compound & case & theory & result \\
\hline
gaseous AlCl2(hmds)⁻ & doublet, anion of: (bis(trimethylsilyl)amido)dichloroaluminium & ωB97X-D3(BJ) & Al–Cl interatomic distance (central atom to ligand) 2.213 Å; aluminum–nitrogen distance 1.859 Å; angle between two Al–Cl bonds 107 degrees; Cl-Al-N bond angle (min.) 108 degrees; widest angle at aluminum between Al–Cl and Al–N bonds 109 degrees \\
the reactant complex of the gas-phase ligand exchange Zr(CH3)3Cl + Al(CH3)3 → Zr(CH3)4 + Al(CH3)2Cl & singlet & ωB97X-D3(BJ) & Al-Cl bond distance (bond that forms during the reaction) 4.44 Å; Mayer bond order (MBO) of the Al–Cl bond created during the reaction 0.00 \\
an intermediate of the gas-phase ligand exchange W(CH3)Cl4 + Al(CH3)3 → W(CH3)2Cl3 + Al(CH3)2Cl & doublet, with both the old and the new bonds & ωB97X-D3(BJ) & Al-Cl bond distance (bond that forms during the reaction) 2.18 Å; Mayer bond order (MBO) of the Al–Cl bond created during the reaction 0.83 \\